Simulation summary

scalar-relativistic r2SCAN run on single gas-phase pair of neutral Ni and Se atoms, lowest electronic state found, classical scattering, repulsive part of the potential, vs. center-of-mass energy (remark: not checked against measurements) finished: momentum-transfer cross section (at 100 eV) = 3.57 Å², momentum-transfer cross section (at 300 eV) = 2.31 Å², momentum-transfer cross section (at 1000 eV) = 1.27 Å², momentum-transfer cross section (at 3000 eV) = 0.646 Å²
r²SCAN run on rock salt Al0.75Sc0.25N with Gd on 2.08% of the cation sites, stress-free, one quasi-random Al35Sc12GdN48 cell (remark: the same calculation in r2SCAN+rVV10 missed its lab check) finished: energy relative to the wurtzite phase = 227.8 meV per formula unit
r²SCAN run on polar orthorhombic (Pca21) ZrO2 with Cd on 6.25% of the cation sites and compensating vacancies on 3.12% of the O sites, fully relaxed, one Zr30Cd2O62 SQS, uniform shift-across (SA) switching path through Pbcm, O passing through the cation planes (remark: not checked against measurements) finished: switching barrier = 136.4 meV per formula unit, energy of the reversed state relative to the start, with the dopants left in place = 0.2 meV per formula unit, spontaneous polarization (half the charge switched along c) = 63.5 μC/cm²
HSE06 on r2SCAN geometries run on a-InGaZnO4 at a low density of 5.53 g/cm³, Ga atom (bonded to 4 O; 3.15 Å from the defect) at an O vacancy (charge 0; the missing O was bonded to 2 In, 1 Ga and 1 Zn; nearest metals Ga at 1.4 Å, Zn at 1.6 Å, In at 2.5 Å, In at 2.9 Å and Ga at 3.1 Å) (remark: such values missed their lab check; a learned potential made the glass; the sign means little, as η is near 1) finished: quadrupole coupling C_Q of ⁷¹Ga = -26.6 MHz
optB88-vdW//rev-vdW-DF2 run on CO on Ru(10-15) (remark: the same calculation in rev-vdW-DF2 missed its lab check on binding energies) finished: harmonic free energy of adsorption at 10 Pa (200 °C) = -0.82 eV, harmonic free energy of adsorption at 10 Pa (300 °C) = -0.57 eV, harmonic free energy of adsorption at 10 Pa (400 °C) = -0.32 eV
rev-vdW-DF2 run on the reaction MoO(CH3)Cl* → MoO(CH3)* + Cl* on Mo(110) finished: Mo-Cl distance in the transition state (breaking bond) = 2.69 Å, magnitude of the transition state's imaginary frequency (rigid slab) = 65 cm-1, net Bader charge on the adsorbate in the transition state = -1.34 e, zero-point correction to the forward barrier = 0.00 eV
binary-encounter-Bethe (BEB) theory on Hartree-Fock orbitals with an ωB97M-V threshold run on gaseous Ga(OAc), name: (acetato)gallium (remark: not checked against measurements) finished: total electron-impact ionization cross section at 70 eV = 9.59 Å², total electron-impact ionization cross section at 100 eV = 9.67 Å², total electron-impact ionization cross section at 200 eV = 8.18 Å², total electron-impact ionization cross section at 500 eV = 5.17 Å², total electron-impact ionization cross section at 1000 eV = 3.27 Å²
transition-state theory on rev-vdW-DF2//r2SCAN+rVV10 (no better than guessing on published processes) run on clean (0001) face of ruthenium versus the (0001) face of β-Si3N4 carrying 6.0 OH and 6.0 NH groups per square nanometer, initial uptake of bis(acetylacetonato)dicarbonylruthenium with no inhibitor, precursor pressure of 10 Pa (remark: this method missed its lab check on sticking probabilities; first steps on ideal surfaces, not a film's selectivity; the slab has a lower form; this approach missed its lab check on selectivity; uptake on Ru(0001) may be too high; uptake on hydroxylated Si3N4 may be too low) finished: log10 of the uptake rate on Ru(0001) over that on hydroxylated Si3N4 (150 °C) = 12.4, log10 of the uptake rate on Ru(0001) over that on hydroxylated Si3N4 (250 °C) = 11.3, log10 of the uptake rate on Ru(0001) over that on hydroxylated Si3N4 (350 °C) = 10.5
LDA on r2SCAN+rVV10 geometries run on freestanding (001)-oriented tetragonal ZrO2 (P42/nmc) thin film with a thickness of 4 cation layers, orientation given for a 3.6 × 3.6 × 5.2 Å bulk cell, each surface carrying 2 adsorbed H2O per 26 Å² (remark: not checked against measurements; the film left that phase as it relaxed, and what it became depends on the search; sensitive to the arrangement of H) finished: magnitude of the difference between its faces' vacuum levels = 0.00 eV
HSE06//r2SCAN+rVV10 run on H/β-Ga2O3(010) (reconstructed, no other adsorbates, H coverage 14.6 nm⁻²), reaction 1/2 H2(g) → H(surface), 1.37 nm² supercell (remark: not checked against measurements; a rebuilt layer, which a real surface needn't reach) finished: mean reaction energy (from zero up to this coverage) = -0.39 eV, mean reaction energy (from 10.2 per nm² up to this coverage) = -0.06 eV
PBEsol run on α-cristobalite SiO2(101) at a coverage of 4.9 OCH3 nm⁻², band of the antisymmetric C-H stretch of CH3 bonded to O (16 modes per cell), 1.6 nm² surface cell finished: mean length of the stretching bonds = 1.104 Å
TASK on r2SCAN+rVV10 geometries run on shorted MIM capacitor with a wurtzite Al0.67Sc0.33N(0001) dielectric and Ir(110) electrodes, 8 cation layers thick, ordered alloy with minority cations in zigzag chains, fcc Ir strained to match the film, abrupt interfaces, single domain (remark: not checked against measurements) finished: out-of-plane electric field in the film (negative if it opposes the polarization) = -4.1 MV/cm
transition-state theory on r2SCAN+rVV10 run on Si4O5N2 (amorphous), one He atom, at the bottleneck of one simulation cell, within a ring of 6 Si, 3 N and 3 O, centered 2.04 Å from the nearest atom of the unperturbed glass, shortest contact He···O 2.27 Å (remark: not checked against measurements; a learned potential made the glass; uncertain by an order of magnitude or more; a real film may be far more permeable) finished: log10 of the permeability in mol/(m s Pa) (that cell's, dilute gas, 25 °C) = -18.9, log10 of the permeability in mol/(m s Pa) (that cell's, dilute gas, 200 °C) = -16.7, log10 of the permeability in mol/(m s Pa) (that cell's, dilute gas, 400 °C) = -15.5, log10 of the permeability in mol/(m s Pa) (that cell's, dilute gas, 900 °C) = -14.3
HSE06 on r2SCAN+rVV10 geometries run on t-HfO2:La (P42/nmc) with 6.25% La on the cation sublattice and 1.56% charge-compensating V_O on the O sublattice, in-plane lattice fixed to the polar phase's (111) plane at 0% biaxial strain, most stable orientation of this phase, one Hf30La2O63 special quasirandom structure (remark: not checked against measurements; the tetragonal cell is distorted, and is tetragonal only on average) finished: calculated band gap (counting any defect levels) = 5.8 eV
r2SCAN-D4//ωB97X-D3(BJ) run on gas-phase dissociation Ru(allyl)I(CO) → RuI(CO) + allyl (remark: not checked against measurements; a ground state's spin is unsure) finished: bond dissociation energy at 0 K = 3.36 eV
ωB97M-V/C-PCM//B3LYP-D4 run on the aqueous cleavage of the Al-N bond of Al(OH)2(H2O)-NHAl(OH)2(H2O) (a cluster model of AlN) by H2O2 (keeping its O-O bond), 3 further explicit waters, etchant at 1 mol/L, a path on which the metal first binds the new group (remark: this method missed its lab check; the metal has fewer neighbors than in many solids, so may react far more easily than its film; the metal may hold too few waters; ωB97M-V's barriers on metals are below measured ones; forms with a further bridge, which can be much lower, were left out) finished: Gibbs energy barrier at 25 °C (largest rise from the reactants or any minimum reached first) = 40.9 kJ/mol, log10 of the Eyring rate per bond in s⁻¹ (25 °C, 1 mol/L of etchant) = 5.6
detailed balance with unit sticking on optB88-vdW//rev-vdW-DF2 run on BHCl2 on Ir(111) (remark: the same calculation in rev-vdW-DF2 missed its lab check on binding energies; some starts fell apart, so it may be short-lived) finished: log10 of the desorption rate constant in s⁻¹ (200 °C) = 4.5, log10 of the desorption rate constant in s⁻¹ (300 °C) = 6.7, log10 of the desorption rate constant in s⁻¹ (400 °C) = 8.2
r2SCAN+rVV10 run on Al2O3 (amorphous), one H2O molecule, at rest in the deepest energy well of a single cell, centered 2.35 Å from the closest atom of the undisturbed matrix, with a closest contact of 1.59 Å between H and O (remark: a learned potential made the glass; bonds of the glass change; for the intact gas, which may also react with the glass) finished: Bader charge of the molecule = -0.09 e, longest bond length in the molecule = 1.022 Å, largest displacement of an atom of the glass = 0.83 Å, strain energy of the glass = 1.34 eV, strain energy that stays once the gas is removed = 0.18 eV
RPBE on rescaled r2SCAN geometries run on excess fluorine atom in a-Ta36Si14N50, in one cell, at the highest saddle of the easiest endless path, with nearby atoms Si 2.05, Ta 2.23, Ta 2.23, N 2.27, Ta 2.57 Å away, without zero-point energy (remark: not checked against measurements; a cell of the glass isn't fully settled; for H in metallic glasses such barriers are mostly above the measured ones; a learned potential made the glass) finished: activation energy of permeation (per atom, from F2 gas) = -0.83 eV, activation energy of diffusion = 2.40 eV
scalar-relativistic r2SCAN run on single gas-phase pair of neutral V and Au atoms, lowest-lying state found, taken as positive with the positive pole at Au finished: dipole moment (1.3 Å apart) = -0.22 D, dipole moment (1.4 Å apart) = -1.27 D, dipole moment (1.5 Å apart) = -1.04 D, dipole moment (1.6 Å apart) = -0.55 D, dipole moment (1.8 Å apart) = -0.71 D, dipole moment (2 Å apart) = -1.23 D
r2SCAN-D4//ωB97X-D3(BJ) run on the gas-phase dissociative ionization e⁻ + BH(AsH3) → BH + AsH3⁺ + 2 e⁻ (remark: not checked against measurements; a ground state's spin is unsure; a species has a lower, rearranged form; the neutral has a lower form) finished: thermochemical threshold energy at 0 K = 10.76 eV
r²SCAN run on three-coordinated Si defect (2 × N, 1 × O neighbors) near the interface of Si(001) with Si4O5N2, 1.9 Å into the amorphous Si4O5N2 from interface 1, total charge 0, reaction: Si-H + HF → Si-F + H2 (remark: one path at one site in one model; only H's modes are counted; not checked against measurements) finished: zero-point correction to the forward barrier (with hydrogen) = -0.119 eV, zero-point correction to the forward barrier (with deuterium) = -0.084 eV, zero-point correction to the reverse barrier (with hydrogen) = 0.100 eV, zero-point correction to the reverse barrier (with deuterium) = 0.071 eV, zero-point correction to the reaction energy (with hydrogen) = -0.219 eV, zero-point correction to the reaction energy (with deuterium) = -0.155 eV
a collision-limit estimate on ωB97M-V//PBE0-D3(BJ) run on gas-phase reaction Hf(OH)3 → Hf(OH)2 + OH (remark: not checked against measurements) finished: log10 of an upper bound on the high-pressure rate constant in s⁻¹ (200 °C) = -39.7, log10 of an upper bound on the high-pressure rate constant in s⁻¹ (300 °C) = -30.0, log10 of an upper bound on the high-pressure rate constant in s⁻¹ (400 °C) = -23.1
CCSD(T)//ωB97X-D3(BJ) run on gas-phase dissociative ionization e⁻ + TaMeCl2 → TaMeCl⁺ + Cl + 2 e⁻ (remark: not checked against measurements; a ground state's spin is unsure) finished: thermochemical threshold energy at 0 K = 12.15 eV
CCSD(T)//ωB97X-D3(BJ) run on gaseous GeMeF, name: fluoro(methyl)germanium (remark: not checked against measurements) finished: vertical ionization energy = 9.41 eV, adiabatic ionization energy = 9.11 eV, vertical electron affinity = 0.52 eV, adiabatic electron affinity = 0.62 eV, anion vertical detachment energy = 0.76 eV
harmonic transition-state theory on r2SCAN+rVV10//rev-vdW-DF2 run on reaction Rh(Cp)* + O* → Rh(cyclo[CCHCHCHCH])* + OH* on Rh(111) (remark: the same calculation in rev-vdW-DF2 missed its lab check on barriers; the slab's lower magnetic state isn't used) finished: log10 of the forward rate constant in s⁻¹ (200 °C, per site at unit coverages) = -3.2, log10 of the forward rate constant in s⁻¹ (300 °C, per site at unit coverages) = -0.5, log10 of the forward rate constant in s⁻¹ (400 °C, per site at unit coverages) = 1.5, log10 of the backward rate constant in s⁻¹ (300 °C, per site at unit coverages) = 0.4
vdW-DF2 run on HfCl4 on an otherwise clean Cu(110) surface, molecular adsorption, coverage 0.93 nm⁻² (remark: the same calculation in r2SCAN+rVV10 missed its lab check) finished: adsorption energy (negative if bound) = -0.69 eV
PBEsol run on tetragonal (P42/nmc) HfO2 with Mo on 12.5% of the cation sites and compensating vacancies on 6.25% of the cation sites, stress-free, one quasi-random Hf26Mo4O64 cell (remark: not checked against measurements; the tetragonal cell is distorted, and is tetragonal only on average) finished: mean optical permittivity = 5.46
PBEsol run on (0001) surface of β-Si3N4 bearing 6.0 OH and 6.0 NH per square nanometer, band of the O-H stretch of hydrogen-bonded OH bonded to Si (9 modes per cell), 1.5 nm² surface cell (remark: not checked against measurements; rough, from few k-points) finished: infrared intensity (per cell, summed over both in-plane directions) = 7900 km/mol
RPBE run on pseudomorphic Co/Ir(110) (remark: the same calculation in r2SCAN+rVV10 missed its lab check on wetting; two layers have merged into one denser, buckled layer) finished: energy per atom to add monolayer 3 from the unstrained bulk metal = -0.06 eV
DD-RSH-CAM run on ferroelectric lithium metaniobate in #161, yttrium at the lithium position (YLi) finished: transition level above valence band (+2/+1) = 5.14 eV, transition level below conduction band (+2/+1) = 1.15 eV
B3LYP-D4/C-PCM with no outer waters run on [WO2(HPO4)(OH)2(H2O)]²⁻ dianion in the aqueous phase, distorted octahedral, singlet, ligand bound by 1 phosphoryl O, protonated at phosphoryl O; ligand, in any protonation state: phosphate finished: highest harmonic wavenumber = 3802 cm-1